Simulation summary

Formula; Case; Theory; Remark; Segregation energy from a substitutional site in bulk NiAl (negative if bound) [eV]
Ti_Ni at the Σ5 (210)[001] STGB of CsCl-type NiAl; solute on the Ni site 0.3 Å away from the interface plane, boundary area of 0.73 nm² per solute atom; r²SCAN; not checked against measurements; -1.09